When the first transition state in aqueous cleavage of the Sn-O bond of Sn(OH)3-OSn(OH)3 (cluster model of SnO2) by HF2⁻ with NH4⁺ (3 further explicit waters, etchant at 1 mol/L, its parts already together, a path on which the metal first binds the new group; at this point: Sn-F forms and H transfer) is calculated with ωB97M-V/SMD//B3LYP-D4, the Wiberg index for the partially formed Sn-F bond is 0.14.